{"formula": "monoclinic HfO₂", "case": "Coᵢ defect, charge -1, atom: Hf with 7 O at 2.04 to 2.35 Å and 1 Co at 2.57 Å, 2.6 Å from the defect", "xc": "r²SCAN", "net Bader charge on Hf in the ground state [e]": 2.49, "change in Hf Bader charge relative to the perfect crystal [e]": -0.16}
{"formula": "InGaZnO4", "sg": "P2/m", "case": "Ga on Zn's site next to Zn on Ga's site, with its cations ordered, net spin 1 μB at charge +1 and 0 μB at charge 0, in a metastable form at charge +1", "xc": "DD-r2SCAN", "remark": "such values missed their lab check", "vertical emission energy for recombination of a conduction band electron with the defect in charge state +1 [eV]": 2.01, "optical ionization energy (vertical) for hole detrapping from charge +1 [eV]": 2.07}
{"formula": "α-quartz SiO₂", "sg": "P3₂21", "case": "(Kᵢ–B_Si) defect complex, charge 0, atom: K with 7 O at 2.41 to 3.12 Å, 1 B at 2.81 Å and 2 Si at 2.95 to 2.99 Å, part of the defect", "xc": "PBEsol ΔSCF on r2SCAN geometries", "remark": "such values missed their lab check, which had only other elements", "K 2p core-level binding energy shift relative to interstitial K in charge state +1 [eV]": -1.28}
{"formula": "Ru₂Al₃", "sg": "I4/mmm", "case": "vacancy-mediated Sc diffusion, replacing ruthenium, with a ruthenium-site vacancy as its partner", "xc": "r²SCAN", "remark": "this method missed its lab check; a structure wasn't relaxed in its final electronic state; an upper bound", "activation energy of diffusion at a fixed vacancy concentration [eV]": 2.70}
{"formula": "interstitial oxygen near the interface between amorphous HfO₂ and the underlying amorphous In₂O₃", "case": "2.9 Å into the amorphous In2O3 from interface 2, bonded to 1 Hf + 2 In at charge +1, bonded to 4 In at charge -2, Fermi level at the VBM of amorphous In2O3, against O2 molecules", "xc": "r²SCAN", "remark": "one site in one model; the defect moves or rebonds away from this site; not checked against measurements", "formation energy of the 0 charge state [eV]": 0.53}
{"formula": "zinc blende GaP", "sg": "F-43m", "case": "Ag_Ga defect, overall spin moment 2 μB when the defect charge is 0, 1 μB when it is -1", "xc": "r²SCAN", "remark": "the spin is unsure; such values missed their lab check", "full width at half maximum of the emission band at 0 K for electron capture at charge 0 [eV]": 0.11, "free-to-bound emission linewidth at 0 K (hole capture in charge state -1) [eV]": 0.11}
{"formula": "2H-AlN", "case": "(Ti_Al–Ca_Al) defect complex, charge +1, spin 1/2, about C1 symmetry, nucleus: Al with 4 N at 1.85 to 1.90 Å, 1.9 Å from the atom with the most spin, the lower in isotropic coupling's size of 2 such", "xc": "r2SCAN on HSE06 geometries", "²⁷Al CQ [MHz]": 5.40, "local spin population from Voronoi analysis [electrons]": -0.006}
{"formula": "germanium dangling bond with two Ge neighbors and one O neighbor, near the interface between Ge(001) and HfO₂", "case": "0.4 Å into the Ge from interface 2, the lower (001) face of Ge against HfO2, total charge 0, reaction: Ge-H + H2O → Ge-OH + H2", "xc": "HISS", "remark": "one path at one site in one model; an end point may not be fully relaxed; may include a change elsewhere in the stack; more than one step, with one saddle converged; the path dips below its start; not checked against measurements", "ETS − EIS [eV]": 0.47}
{"formula": "aqueous In-As scission with HF as the etching species (In(OH)₂(H₂O)-AsH₂ cluster for InAs)", "case": "1 explicit waters added, 1 mol/L etchant, incoming group attaches to the metal first", "xc": "ωB97M-V/SMD//B3LYP-D4", "remark": "this method missed its lab check; includes the metal's uptake of water; the metal may hold too few waters", "Gibbs energy ΔG of the post-reactive complex relative to the reactants at infinite separation (25 °C) [kJ mol⁻¹]": 21.2}
{"formula": "InP", "sg": "F-43m", "case": "substitutional Se on the P site at the P-core 30° Shockley partial, Burgers vector 1/6⟨112⟩, line along ⟨110⟩, glide plane (111), core structure: glide set, with its core atoms paired along the line, one defect per 16.7 Å of line", "xc": "r²SCAN", "remark": "this method missed its lab check in Si; includes the potential of a charged line, which depends on the cell", "defect–dislocation interaction energy, attraction counted as positive, Fermi energy 0.49 eV above the valence band edge [eV]": 0.03, "defect–dislocation interaction energy, attraction counted as positive, Fermi energy 0.99 eV above the valence band edge [eV]": 1.03}
{"formula": "zinc-blende GaAs", "sg": "F-43m", "case": "Be on Ga's site next to a vacancy of As, charge +2, atom: As with 1 Be at 2.21 Å and 3 Ga at 2.45 to 2.47 Å, 2.2 Å from the defect", "xc": "HSE06 ΔSCF on r2SCAN geometries", "remark": "such values missed their lab check; one k-point can split like atoms by about 0.3 eV", "As 3d binding energy shift with respect to the pristine bulk [eV]": 0.26}
{"formula": "bare (100) face of MgO", "case": "surface O atom (bonded to 5 Mg, and to Ga of the adsorbate; 0.2 Å above the adsorbate-free surface's top heavy atom) beside intact adsorbed GaEt3, surface coverage 0.71 nm⁻²", "xc": "HSE06 ΔSCF on r2SCAN+rVV10 geometries", "remark": "its lab check passed, but had no case like this", "EB(O 1s) (adsorbate-free surface E_vac = 0, calibrated to one experimental line) [eV]": 534.22, "ΔBE(O 1s) vs. the substrate peak [eV]": 0.52}
{"formula": "reaction MoO(OH)Cl2* → MoO2Cl2* + H* on tetragonal MoSi2(110)", "xc": "non-spin-polarized r2SCAN+rVV10//rev-vdW-DF2", "remark": "the same calculation in rev-vdW-DF2 missed its lab check; these minima needn't be the lowest", "ETS − E_min, with min the local minimum just before the transition state [eV]": 0.980, "ETS − E(local minimum just after the TS) [eV]": 0.426}
{"formula": "interstitial carbon near the interface of nitridated SiO₂ on 4H-polytype SiC(11-20)", "case": "0.9 Å into the 4H-SiC from interface 2, bonded to 1 C + 2 Si at charge +2, bonded to 4 Si at charge -2, Fermi level at the VBM of 4H-SiC, against graphite", "xc": "HISS", "remark": "one site in one model; its depth differs with its charge; not checked against measurements", "formation energy of the +2 charge state [eV]": 3.64}
{"formula": "gas-phase dissociative electron attachment e⁻ + VPhCl3 → VPhCl2⁻ + Cl", "xc": "ωB97M-V//ωB97X-D3(BJ)", "remark": "not checked against measurements; far from the other functionals", "thermodynamic threshold energy at 0 K [eV]": 0.61}
{"formula": "bare (010) facet of the β polymorph of Ga₂O₃", "case": "ordered monolayer of the carboxylic acid C19H38O2 (R-COOH → RCOO* + H*, R = octadecyl, H* on a surface anion), 2.91 molecules per square nanometre, with 2 in the computational cell", "xc": "rev-vdW-DF2", "total number of gauche linkages in the tails [per cell]": 0, "average number of bonds to the surface [per molecule]": 2, "average adsorbate–substrate bond length d(O–Ga) [angstrom]": 2.02}